First-principles data

We ran GGA-PBEsol on In$_3$AlP$_3$As [#8] and found that its formation energy from the elements is -0.28 eV per atom.
When Cs$_2$MoOBr$_5$ [#107] ((001)-plane biaxial strain: -1.5%) is calculated with PBEsol+SOC, the largest on-site spin moment is 0.798 Bohr magnetons and the maximum on-site orbital magnetic moment (absolute value) is 0.023 Bohr magnetons.
When In$_3$Al$_2$P$_2$Sb$_3$ [#160] (+3% strain along [1$\bar{1}$00], no Poisson relaxation) is calculated with r²SCAN, the strain energy E$_s$ is 6.725 meV/atom and the tension-positive uniaxial stress is 2.489 GPa.
We ran vdW-DF on SrSnTe$_2$ [#8] and found that its direction-averaged hole mass m$_h$ (harmonic mean) is 0.250 m_e.
When CrMo [#227] is calculated with RPA@r2SCAN, the formation energy from the elements is 0.08 eV per atom.
We ran PET-OMat-S (machine-learned potential) on CoPdNi$_2$ [#123] and found that its formation energy from the elements is 0.05 eV per atom.
When In$_4$GaP$_2$Sb$_3$ [#160] ((0001)-plane biaxial strain: +2%) is calculated with B3PW91, the calculated minimum direct energy gap is 0.195 eV.
We ran AM05 on Zr$_2$Ru$_3$PtSi$_3$ [#38] (remark: doubtful: it includes the strain energy of another functional's geometry) and found that its formation energy from the elements is -0.84 eV per atom.